Q: What does r²SCAN ΔSCF give for an In atom (with a share of the trapped electrons; neighbours O at 2.10, 2.16, 2.18, 2.20 and 2.57 Å; nearest metal In at 3.04 Å; 1.93 Å from the defect) at an O vacancy (charge 0; the missing O was bonded to 3 In; nearest metals In at 1.8 Å, In at 1.9 Å, In at 2.3 Å, Ga at 3.2 Å and Zn at 3.6 Å) in low-density amorphous InGaZnO4 (4.75 g/cm³) (remark: not checked against measurements; a learned potential made the glass)?
A: The indium 3d core-level binding energy minus its mean value in the film without defects is -0.61 eV.